Within r²SCAN, Co6Fe5Ge (space group Immm) is found to have an electron occupation of the 4p subshell per germanium atom of 3.5 and a centroid of the occupied Ge 4p PDOS (EF = 0) of -4.87 eV.
MgFeV(P2O7)2 (space group P1) was studied in r2SCAN+U, where its formation energy equals -2.46 eV per atom.
Within HSE06, AuRbSe2S (space group C2/c) is found to have a theoretical direct band gap of 2.31 eV, a theoretical Eg^SOC of 2.09 eV and a theoretical minimum direct band gap with spin-orbit coupling of 2.27 eV.
Within r²SCAN, SrCu4Al8 (space group I4/mmm) is found to have a K0 of 100 GPa.